Computed values

Formula, Symmetry, Method, Result
MgCdZnO₃, "P3m1, #156", PBEsol, elastic constant C33 285.1 GPa; elastic constant C44 61.24 GPa
Hf3Nb2C5, R-3m, PBEsol, elastic constant C33 516.9 GPa; elastic constant C44 226.1 GPa; ν (Hill average) 0.203